crystal, symmetry, case, method, result, expt.
lead telluride, #194, "+2% uniaxial strain along [0001], other dimensions held", PBEsol0, optical absorption threshold at 10 per micron 2.255 eV; optical reflectivity at a wavelength of 589 nm 46.71 %; real part of the complex refractive index at 589 nm 5.312; k at 589 nm 0.158; real part of the complex refractive index at 193 nm 0.641; k at 193 nm 2.139, unstrained PbTe (Fm-3m): refractive index = 5.48 (at 18520 nm)
Zr2PtS6, P-31m, -, HSE06+D3, optical absorption threshold at 10 per micron 2.329 eV; optical reflectivity at a wavelength of 589 nm 31.66 %; real part of the complex refractive index at 589 nm 3.573; k at 589 nm 0.019; real part of the complex refractive index at 193 nm 2.021; k at 193 nm 1.749, -
wurtzite-derived Mg2PN3, -, -, r2SCAN meta-GGA, optical absorption threshold at 10 per micron 5.674 eV; optical reflectivity at a wavelength of 589 nm 11.51 %; real part of the complex refractive index at 589 nm 2.027; k at 589 nm 0.000; real part of the complex refractive index at 193 nm 2.698; k at 193 nm 0.497, -
Ruddlesden-Popper barium orthostannate, #139, +2% uniaxial strain along [110], DFT (PBEsol), optical absorption threshold at 10 per micron 3.943 eV; optical reflectivity at a wavelength of 589 nm 14.39 %; real part of the complex refractive index at 589 nm 2.222; k at 589 nm 0.000; real part of the complex refractive index at 193 nm 2.254; k at 193 nm 1.071, -
Rb2PbCd2Se4, #12, at 2 GPa, HSE06 hybrid DFT, optical absorption threshold at 10 per micron 3.209 eV; optical reflectivity at a wavelength of 589 nm 21.01 %; real part of the complex refractive index at 589 nm 2.693; k at 589 nm 0.000; real part of the complex refractive index at 193 nm 1.891; k at 193 nm 1.576, -
tetragonal tungsten trioxide, #130, +1.5% uniaxial strain along [001], HSE06 hybrid DFT, optical absorption threshold at 10 per micron 3.022 eV; real part of the complex refractive index at 589 nm 2.655; k at 589 nm 0.000; real part of the complex refractive index at 193 nm 1.773; k at 193 nm 1.940, "unstrained WO3 (P21/c): refractive index = 2.5 (single crystal, 298 K, mean of principal indices, modified Chaulnes method)"
YInTa2O8, #3, -, r2SCAN meta-GGA, optical absorption threshold at 10 per micron 4.841 eV; optical reflectivity at a wavelength of 589 nm 13.62 %; real part of the complex refractive index at 589 nm 2.170; k at 589 nm 0.000; real part of the complex refractive index at 193 nm 2.473; k at 193 nm 1.452, -
cobalt phosphosulfide, #14, -, mBJ, optical absorption threshold at 10 per micron 1.947 eV; optical reflectivity at a wavelength of 589 nm 44.94 %; real part of the complex refractive index at 589 nm 4.891; k at 589 nm 0.910; real part of the complex refractive index at 193 nm 2.074; k at 193 nm 2.147, -
ordered In0.25Al0.75Se, #186, on the lattice of InAl3Te4, rev-vdW-DF2, optical absorption threshold at 10 per micron 2.290 eV; optical reflectivity at a wavelength of 589 nm 26.86 %; real part of the complex refractive index at 589 nm 3.119; k at 589 nm 0.305; real part of the complex refractive index at 193 nm 1.443; k at 193 nm 2.029, -
GaAlS3, #36, -, HSE12, optical absorption threshold at 10 per micron 4.973 eV; optical reflectivity at a wavelength of 589 nm 17.32 %; real part of the complex refractive index at 589 nm 2.426; k at 589 nm 0.000; real part of the complex refractive index at 193 nm 3.346; k at 193 nm 1.339, -
Rb3CoH6, #225, "+2.4% biaxial strain in the (111) plane, other dimensions held", B1WC, optical absorption threshold at 10 per micron 5.566 eV; optical reflectivity at a wavelength of 589 nm 7.865 %; real part of the complex refractive index at 589 nm 1.780; k at 589 nm 0.000; real part of the complex refractive index at 193 nm 2.117; k at 193 nm 1.394, -
PbZrSe3, #221, -, r2SCAN meta-GGA, optical absorption threshold at 10 per micron 1.313 eV; optical reflectivity at a wavelength of 589 nm 49.94 %; real part of the complex refractive index at 589 nm 3.510; k at 589 nm 2.776; real part of the complex refractive index at 193 nm 1.093; k at 193 nm 1.462, -